crystal	space group	case	method	remark	energy of cleavage [J m-2]
ordered InSe0.5S0.5	P-3m1	nanosheet, 1 monolayer	PBE+D3(BJ)-ATM	-	0.25
TaMoS4	Pmmn	nanosheet, 1 monolayer	PBE+D3(BJ)	-	0.56
ScFeCl6	R3	nanosheet, number of layers: 2	DFT (LDA)	-	0.17
α-AgF2	Pbca	sheet, 4 layers	rev-vdW-DF2	-	0.55
3R-tungsten disulfide	R3m	nanosheet, number of layers: 3	SevenNet-0+D3(BJ) (machine-learned potential)	-	0.53
orthorhombic germanium selenide	-	nanosheet, number of layers: 2	DFT (LDA)	doubtful	0.42
CdBiO2Cl	P21/m	nanosheet, number of layers: 2	PBE+D3(BJ)	-	0.84
PbSn3O4	Amm2	nanosheet, number of layers: 2	PBE+D3(BJ)	-	0.61